With DFT (PBEsol), we obtain for NaSnCl3 (sodium tin trichloride) in P1 (lattice parameters set to AgSnCl3 values) a mean distance to the nearest neighbour of 2.634 Å and a mean distance from the Na site to its 5 nearest neighbours of 2.716 Å. Calculations on WMoP2Sb2 in Cm (+2.4% biaxial strain in the (001) plane, other dimensions held) with r2SCAN meta-GGA yield a mean distance to the nearest neighbour of 2.537 Å, a shortest distance from W to its first shell of neighbours of 2.525 Å and a longest distance from W to its first shell of neighbours of 2.884 Å. With r2SCAN meta-GGA, we obtain for Mn2SeTe in Pmmn (lattice parameters set to Cd2SeTe values) a mean distance to the nearest neighbour of 2.864 Å and a mean distance from the Mn site to its 6 nearest neighbours of 2.952 Å. With r2SCAN meta-GGA, we obtain for NbGeO4 in Cmmm (+2% (001) biaxial strain, out-of-plane dimension fixed) a mean distance to the nearest neighbour of 1.949 Å, a shortest distance from Nb to its first shell of neighbours of 2.062 Å and a longest distance from Nb to its first shell of neighbours of 2.069 Å. With r2SCAN meta-GGA, we obtain for Zr4Ru2NiGa in R-3m (uniaxial strain ∥ [0001]: +1.6%, transverse dimensions constant) a mean distance to the nearest neighbour of 2.805 Å, a shortest distance from Ga to its first shell of neighbours of 2.876 Å and a longest distance from Ga to its first shell of neighbours of 3.286 Å. Calculations on Ti6N6TeS2 in P-31m (lattice parameters set to Zr6N6TeS2 values) with DFT (PBEsol) yield a mean distance to the nearest neighbour of 2.171 Å and a mean distance from the Ti site to its 4 nearest neighbours of 2.074 Å. Calculations on GaBiTa2O8 in Cm (on the lattice of InGaTa2O8) with HSE06 hybrid DFT yield a mean distance to the nearest neighbour of 1.920 Å and a mean distance from the Bi site to its 6 nearest neighbours of 2.268 Å. Calculations on Fe2AlB2 MAB phase (applied [100]–[001] shear of +5.4%) with DFT (PBEsol) yield a mean distance to the nearest neighbour of 1.976 Å, a shortest distance from B to its first shell of neighbours of 1.742 Å and a longest distance from B to its first shell of neighbours of 1.742 Å. Calculations on Nb2Sn3S10 in C2/m (applied [010]–[100] shear of +3%) with r2SCAN+D3(BJ) yield a mean distance to the nearest neighbour of 2.436 Å, a shortest distance from Nb to its first shell of neighbours of 2.307 Å and a longest distance from Nb to its first shell of neighbours of 2.672 Å. Calculations on CuInGe2O6 in R3 (on the lattice of CuInSn2O6) with r2SCAN meta-GGA yield a mean distance to the nearest neighbour of 2.015 Å and a mean distance from the Ge site to its 6 nearest neighbours of 2.002 Å. With HSE06 hybrid DFT, we obtain for InGa3Al2As2Sb4 in P1 (uniaxial strain ∥ [010]: +2%, transverse dimensions constant) a mean distance to the nearest neighbour of 2.562 Å, a shortest distance from Ga to its first shell of neighbours of 2.484 Å and a longest distance from Ga to its first shell of neighbours of 2.716 Å. Calculations on MnFeCo2Ni4 in Pmm2 (lattice parameters set to MnFePd2Ni4 values) with r2SCAN meta-GGA yield a mean distance to the nearest neighbour of 2.560 Å and a mean distance from the Co site to its 12 nearest neighbours of 2.586 Å. Calculations on NaAg3HfTe4 in P-43m (uniaxial strain ∥ [001]: +2.4%, transverse dimensions constant) with HSE06 hybrid DFT yield a mean distance to the nearest neighbour of 2.813 Å, a shortest distance from Te to its first shell of neighbours of 2.727 Å and a longest distance from Te to its first shell of neighbours of 3.103 Å. With r2SCAN meta-GGA, we obtain for Ag5Si in Amm2 (+3% uniaxial strain along [100], other dimensions held) a mean distance to the nearest neighbour of 2.862 Å, a shortest distance from Si to its first shell of neighbours of 2.859 Å and a longest distance from Si to its first shell of neighbours of 2.938 Å. Calculations on TiV2Mn in Fm-3m (lattice parameters set to TiV2Mo values) with r2SCAN meta-GGA (remark: doubtful) yield a mean distance to the nearest neighbour of 2.667 Å and a mean distance from the Mn site to its 8 nearest neighbours of 2.667 Å. Calculations on IrMn7 in Fm-3m (uniaxial strain ∥ [001]: +1%, transverse dimensions constant) with DFT (PBEsol) yield a mean distance to the nearest neighbour of 2.490 Å, a shortest distance from Ir to its first shell of neighbours of 2.490 Å and a longest distance from Ir to its first shell of neighbours of 2.502 Å. Calculations on Mo2WRu4Co in C2/m (lattice parameters set to Nb2WRu4Co values) with r2SCAN meta-GGA yield a mean distance to the nearest neighbour of 2.711 Å and a mean distance from the Mo site to its 12 nearest neighbours of 2.737 Å. Calculations on Ge5Si3C6 in Cm (+2% (001) biaxial strain, out-of-plane dimension fixed) with r2SCAN meta-GGA yield a mean distance to the nearest neighbour of 1.856 Å, a shortest distance from Ge to its first shell of neighbours of 1.999 Å and a longest distance from Ge to its first shell of neighbours of 2.098 Å. With r2SCAN meta-GGA, we obtain for TiZr3C3 in R3m (lattice parameters set to TiNb3C3 values) a mean distance to the nearest neighbour of 2.160 Å and a mean distance from the Zr site to its first shell of neighbours of 2.254 Å. With HSE06 hybrid DFT, we obtain for SbInO3 in Pnma (applied [010]–[001] shear of +3.6%) a mean distance to the nearest neighbour of 2.052 Å, a shortest distance from Sb to its first shell of neighbours of 2.004 Å and a longest distance from Sb to its first shell of neighbours of 2.051 Å. Calculations on BaSrGa2 in P2/m (P-1 ordering, 56% unlike pairs) with r2SCAN meta-GGA yield a mean distance to the nearest neighbour of 2.979 Å. Calculations on hexagonal gallium phosphide (applied [1-100]–[0001] shear of +1.5%) with HSE06 hybrid DFT yield a mean distance to the nearest neighbour of 2.358 Å, a shortest distance from Ga to its first shell of neighbours of 2.357 Å and a longest distance from Ga to its first shell of neighbours of 2.372 Å. Calculations on Fe3CoN4 in P-43m (+1.5% (001) biaxial strain, out-of-plane dimension fixed) with r2SCAN meta-GGA yield a mean distance to the nearest neighbour of 1.836 Å, a shortest distance from Fe to its first shell of neighbours of 1.830 Å and a longest distance from Fe to its first shell of neighbours of 1.832 Å. With DFT (PBEsol), we obtain for Heusler Cu2MnSn (AFM ↑↑↓↓) a mean distance to the nearest neighbour of 2.653 Å. With DFT (PBEsol), we obtain for PbMn2Cl6 in P-31m (uniaxial strain ∥ [0001]: +2%, transverse dimensions constant) a mean distance to the nearest neighbour of 2.547 Å, a shortest distance from Mn to its first shell of neighbours of 2.502 Å and a longest distance from Mn to its first shell of neighbours of 2.502 Å. Calculations on ZrV5C4 in P3m1 (on the lattice of ZrTi5C4) with r2SCAN meta-GGA yield a mean distance to the nearest neighbour of 2.080 Å and a mean distance from the V site to its first shell of neighbours of 2.115 Å. Calculations on Na2SeO4 (sodium selenate) in Cmcm (uniaxial strain ∥ [010]: +1.5%, transverse dimensions constant) with r2SCAN meta-GGA yield a mean distance to the nearest neighbour of 1.844 Å, a shortest distance from O to its first shell of neighbours of 1.645 Å and a longest distance from O to its first shell of neighbours of 1.665 Å. With DFT (PBEsol), we obtain for CoAu2Ga2 in P3m1 a mean distance to the nearest neighbour of 2.469 Å, a lattice constant a of 4.290 Å, a lattice constant c of 5.089 Å and a mean distance from the Ga site to its first shell of neighbours of 2.728 Å. With r2SCAN meta-GGA, we obtain for Ru2Hf2C3 in C2/m (lattice parameters set to Cr2Hf2C3 values) a mean distance to the nearest neighbour of 2.044 Å and a mean distance from the Ru site to its 4 nearest neighbours of 2.015 Å. With HSE06 hybrid DFT, we obtain for NaAgZnSnS4 in I-4 (+3% (100) biaxial strain, out-of-plane dimension fixed) a mean distance to the nearest neighbour of 2.492 Å, a shortest distance from Zn to its first shell of neighbours of 2.413 Å and a longest distance from Zn to its first shell of neighbours of 2.415 Å. Calculations on Pd4Si in P4/nmm (applied [100]–[001] shear of +3.6%) with r2SCAN meta-GGA yield a mean distance to the nearest neighbour of 2.465 Å, a shortest distance from Pd to its first shell of neighbours of 2.357 Å and a longest distance from Pd to its first shell of neighbours of 2.872 Å. With DFT (PBEsol), we obtain for CoRhNiAg in Cmm2 (lattice parameters set to RuRhNiAg values) a mean distance to the nearest neighbour of 2.481 Å and a mean distance from the Co site to its 12 nearest neighbours of 2.678 Å.